Calculated properties

r2SCAN+rVV10 run on Rb4PbP2Se8 (Ibam) finished: volume = 30.7 Å³/atom
r2SCAN+rVV10 run on TlTeS (P21) finished: volume = 31.6 Å³/atom
r2SCAN+rVV10 run on Ta5Ge3B (P63/mcm) finished: mean ε2 of the transitions between bands from 800 to 2500 nm = 44.4, mean absorption of a small sphere in water from 700 to 1350 nm = 4.6 μm² per μm³, mean absorption of a small sphere in water from 400 to 700 nm = 13.3 μm² per μm³
DFT (r2SCAN) run on Hf2NbMn3 (Amm2), no spin finished: calculated band gap = 0.00 eV
r2SCAN+U run on NaCo2(SeO4)2(OH)·H2O (Cm) finished: density = 3.94 g/cm³, energy above competing phases = -8 meV/atom
HSE06+D3 run on KInO2 (R-3m) finished: formation energy = -1.75 eV/atom
DFT (r2SCAN) run on Sr2Au2Sn (P4/mbm) finished: volume = 27.6 Å³/atom
HSE06 with spin-orbit coupling where it matters, at 300 K run on AgZn2GaSe4 (Cm) finished: density-of-states mass of the electrons in HSE06 = 0.14 mₑ
DFT (r2SCAN) run on VReBe4 (F-43m) finished: root-mean-square Fermi velocity = 3.66 10⁵ m/s, plasma frequency along a = 1.92 eV, plasma frequency along b = 1.92 eV, plasma frequency along c = 1.92 eV
Boltzmann equation in r2SCAN run on zinc-blende CoO (remark: without scattering by spins) finished: ratio of the best direction's lattice thermal conductivity to the worst's at 300 K by the Boltzmann equation in r2SCAN = 1.00, lattice thermal conductivity in its worst direction at 300 K by the Boltzmann equation in r2SCAN = 45.74 W/(m K), mean lattice thermal conductivity in r2SCAN at 300 K = 45.7 W/(m K)
DFT (r2SCAN) run on Sc3Se4 (R3m) finished: ratio of the second-greatest to the greatest of the three principal plasma energies = 1, share of sunlight that a flat surface absorbs = 70 %, plasmonic quality −ε1/ε2 at 1550 nm = 0.00, reflectance at 1550 nm = 44 %, contrast of the reflectance between polarisations at 1550 nm = 0 points
DFT (r2SCAN) run on Sc2Hf3N4 (P-3m1), (10-14) slab finished: work function = 2.49 eV
DFT (r2SCAN) run on FeIr6Ga5 (Immm) finished: volume = 13.8 Å³/atom
Boltzmann equation in r2SCAN run on ordered Mg0.75Zn0.25Se (P-43m) finished: share of the lattice thermal conductivity that is tunnelling between modes at 300 K by the Boltzmann equation in r2SCAN = 1.00 %, ratio of the best direction's lattice thermal conductivity to the worst's at 300 K by the Boltzmann equation in r2SCAN = 1.00, lattice thermal conductivity in its worst direction at 300 K by the Boltzmann equation in r2SCAN = 16.26 W/(m K), mean width of the phonons, as a share of their frequency, in r2SCAN at 300 K = 0.7 %, mean lattice thermal conductivity at 300 K by the Boltzmann equation in r2SCAN = 16.26 W/(m K)
r2SCAN+rVV10 run on Y2SnSe (I41/amd) finished: formation energy = -1.50 eV/atom
DFT (r2SCAN) run on Y4Ga2O (Cmce), (010) surface finished: surface energy = 0.92 J/m2